DFT results

Compound  Symmetry  System  Functional  Remark  Result
scheelite ZrGeO<sub>4</sub>  -  Bi<sub>Zr</sub>, 1 out of 8  r2SCAN  -  lattice parameter along the a axis 4.888 Å; cell parameter along the c axis 10.69 Å; average of the 8 shortest interatomic distances from the doping site 2.314 Å; change in average atomic volume 1.537 %
Mg<sub>2</sub>YAs<sub>2</sub>  -  slab model of the (11-20) surface, slab thickness of about 11 Å, indexed in the ordered cell, Mg atoms nearest the surface replaced with In  PBEsol  -  ⟨d<sub>NN</sub>⟩ 2.703 Å; thickness excluding van der Waals radii 9.802 Å; shortest interatomic distance between a substituted site and the remainder of the film 2.904 Å
Cs<sub>2</sub>NaScH<sub>6</sub>  -  slab model of the (110) surface, roughly 9 Å in thickness, outermost H sites occupied by I  HSEsol  doubtful: this k-mesh is coarse for a metal  work function Φ 3.19 eV
KGeF2Cl  P21/m  neutral F vacancy, 40-atom cell  LDA  -  total spin moment per cell 1 μ_B; maximum local spin moment 0.157 μ_B
antifluorite Mg<sub>2</sub>C  -  Mn<sub>Mg</sub>, 1 out of 32  r2SCAN  -  energy of substitution 0.38 eV
monoclinic LaNbO<sub>4</sub>  -  As<sub>Nb</sub>, 1 out of 4  vdW-DF2  doubtful: it includes the strain energy of another functional's geometry  energy of substitution 5.88 eV
Zr<sub>2</sub>NbTe<sub>6</sub>  C2/m, No. 12  nanosheet, number of layers: 1  rVV10  -  work function Φ 4.83 eV
ZrMo<sub>2</sub>O<sub>8</sub>  C2/m, No. 12  Ta<sub>Mo</sub>, 1 out of 8  optB86b-vdW  -  total spin moment per cell 1 μ_B; maximum local spin moment 0.590 μ_B
CsH<sub>4</sub>AlO<sub>2</sub>F<sub>4</sub>  C2/c, No. 15  neutral H<sub>i</sub>, calculated in a cell of 24 atoms  HSE06  -  maximum host-atom displacement 0.124 Å
GdCu<sub>2</sub>Ge<sub>2</sub>  I4/mmm, No. 139  -  PBEsol  -  average volume per atom 16.5 Å^3/atom
Zr<sub>3</sub>N<sub>4</sub>  R-3m, No. 166  C<sub>N</sub> (3-fold site), 1 out of 28  r2SCAN+D3(BJ)-ATM  -  energy of substitution 3.29 eV
A15 Nb<sub>3</sub>Pt  -  Pb<sub>Nb</sub>, 1 out of 24  MS-PBEl  doubtful: it includes the strain energy of another functional's geometry  energy of substitution 1.30 eV
RbAgC<sub>2</sub>  P4/mmm, No. 123  Cs<sub>Rb</sub>, 1 out of 8  HSE06  -  calculated largest energy gap near the Fermi level 3.600 eV; calculated E<sub>LUMO</sub> − E<sub>HOMO</sub> 3.600 eV
TiVS<sub>3</sub>  P2<sub>1</sub>/m, No. 11  Sb<sub>S</sub> (4-fold site), 1 out of 18  HSE06  doubtful: it includes the strain energy of another functional's geometry  energy of substitution 2.51 eV
InGa5Al2N8  P-42m  neutral Al vacancy (site 2 of 2), 32-atom cell  r2SCAN  -  total spin moment per cell 3 μ_B; maximum local spin moment 0.575 μ_B
rutile-type SiO<sub>2</sub>  -  Cr<sub>Si</sub>, 1 out of 16  r2SCAN  -  calculated E<sub>LUMO</sub> − E<sub>HOMO</sub> 0.595 eV
PdTe(11-20)  R3m, No. 160  5.5 Å thick film  r2SCAN+rVV10  -  work function Φ 5.01 eV
TiNb  I4/mmm, No. 139  -  PBEsol  -  average volume per atom 17.0 Å^3/atom
Ru<sub>6</sub>Pt(0001)  R-3m, No. 166  15.4 Å thick film  HSE06  doubtful: it includes the strain energy of another functional's geometry  specific surface energy 2.64 J/m²
CaCuSb  P6<sub>3</sub>/mmc, No. 194  Se<sub>Sb</sub>, 1 out of 8  PBEsol  -  lattice parameter along the a axis 4.392 Å; cell parameter along the c axis 7.991 Å; average of the 3 shortest interatomic distances from the doping site 2.499 Å; change in average atomic volume -1.565 %
Zr3GeO8  P-43m  -  SevenNet-l3i5 (machine-learned potential)  -  polycrystalline shear modulus in the Voigt-Reuss-Hill approximation 77.92 GPa; Hill Young's modulus E<sub>H</sub> 208.2 GPa; highest Gamma-point phonon wavenumber of the calculated cell 719.1 cm-1; ν<sub>VRH</sub> 0.336; polycrystalline longitudinal sound velocity 7.338 km/s; transverse acoustic velocity v<sub>T</sub> in polycrystalline form 3.649 km/s
KMnF3  -  (100) film, about 9 Å thick, with Br for the outermost F  PBEsol  -  ⟨d<sub>NN</sub>⟩ 2.244 Å; thickness excluding van der Waals radii 9.665 Å; shortest interatomic distance between a substituted site and the remainder of the film 2.419 Å
Ba<sub>2</sub>CuSi<sub>2</sub>O<sub>7</sub>  P-42<sub>1</sub>m, No. 113  -  HSE06  -  magnetization M 0.08 μ_B/atom
Pd<sub>3</sub>Zn<sub>2</sub>Al<sub>2</sub>(0001)  R-3m, No. 166  13.6 Å thick film  optB86b-vdW  -  work function Φ 4.39 eV